Ga5N3As2 (C2, monoclinic) was studied in HSE06 hybrid DFT, where its strong-absorption edge at α = 10 × 10⁴ cm⁻¹ equals 3.015 eV, its spectral reflectance at 589 nm equals 26.33 %, its index of refraction n for 589 nm light equals 3.096, its imaginary refractive index (589 nm) equals 0.183, its index of refraction n for 193 nm light equals 2.731 and its imaginary refractive index (193 nm) equals 2.146.